Calculated properties

Crystal & Space group & Case & Theory & Remark & Result \\
\hline
BiLaO$_{3}$ & P$\bar{3}$m1 & - & DFT (PBEsol) & - & harmonic mean of the directional hole effective masses 1.850 m₀ \\
Ge2H6O2S & Cmcm & -2.25% uniaxial strain along [010] & MS0 & doubtful & harmonic mean of the directional hole effective masses 1.629 m₀ \\
AsCaMgPSr & Cmc2$_{1}$ & +1.2% isotropic strain within the (100) plane & PBEsol+D3(BJ) & - & harmonic mean of the directional hole effective masses 0.512 m₀ \\
AlAs$_{4}$Ga$_{5}$P$_{2}$ & Pmm2 & under +3.6% shear between [010] and [001] & optB88-vdW & - & harmonic mean of the directional hole effective masses 0.147 m₀ \\
C$_{5}$H$_{12}$Te$_{4}$ & I$\bar{4}$ & - & v2-sregTM & doubtful & harmonic mean of the directional hole effective masses 1.947 m₀ \\
AsCd$_{2}$Cs$_{4}$Mg$_{2}$Sb$_{3}$ & Fmm2 & under an applied pressure of 2 GPa & mBJ & - & harmonic mean of the directional hole effective masses 0.495 m₀ \\
Mg$_{2}$TiO$_{4}$ (magnesium orthotitanate) & I$\bar{4}$2d & - & DFT (r2SCAN) & - & harmonic mean of the directional hole effective masses 2.466 m₀ \\
Bi$_{12}$HfO$_{20}$ & I23 & +1.2% isotropic strain within the (001) plane & DFT (r2SCAN) & - & harmonic mean of the directional hole effective masses 0.975 m₀; energy difference ΔE with respect to the unstrained lattice 1.633 meV atom⁻¹; mean in-plane stress σ$_{∥}$ (positive = tensile) 1.622 GPa \\
Cs3SbO4 & Imm2 & - & hybrid DFT (HSE06) & doubtful & harmonic mean of the directional hole effective masses 3.979 m₀ \\
Br$_{2}$Cl$_{4}$K$_{2}$Te & I4/mmm & - & DFT (r2SCAN) & - & harmonic mean of the directional hole effective masses 1.323 m₀ \\
Ga2Se2Te & I41md & -1.5% biaxial strain in the (001) plane & r²SCAN+D3(BJ) & - & harmonic mean of the directional hole effective masses 0.464 m₀ \\
C11H17NO3 & P1 & +1.5% uniaxial strain along [001] & rVV10 & doubtful & harmonic mean of the directional hole effective masses 4.529 m₀ \\